Calculated properties

the (001) Nb₄CrN₅ surface in No. 139 (11.0-Å-thick slab) was studied in DFT (r2SCAN) (remark: not the ground state), where its work function Φ equals 3.1 eV.

the (001) rock-salt titanium mononitride surface in No. 225 (6.3-Å-thick slab) was studied in DFT-PBE, where its work function Φ equals 2.8 eV. Measurements on TiN (Fm-3m) find a work function of 4.7 eV.

The (001) surface of ZrSnO4 in I41/amd (6.9 Å film) was studied in LAK, where its work function Φ equals 7.0 eV.

The (311) surface of Co in Fm-3m (10.4 Å film) was studied in DFT-PBEsol, where its work function Φ equals 4.6 eV. In the lab, Co (fcc, Fm-3m) shows a work function of 5 eV.

Within DFT (r2SCAN), the (110) PaSO surface in No. 216 (8.4-Å-thick slab) (remark: doubtful: the cells may differ in a second way, such as a distortion that only some of them made, so their differences needn't come from the stated change) is found to have a work function Φ of 3.7 eV.

the (101̄1) LaCu₂ surface in No. 191 (13.2-Å-thick slab) was studied in DFT-PBEsol, where its work function Φ equals 3.2 eV.

the (100) TiNiSi₂ surface in No. 31 (3.8-Å-thick slab) was studied in RPBE, where its work function Φ equals 4.4 eV.

Within DFT (r2SCAN), a sheet of TaSnSe₄ in No. 10 (thickness of 2 layers) is found to have a work function Φ of 5.4 eV.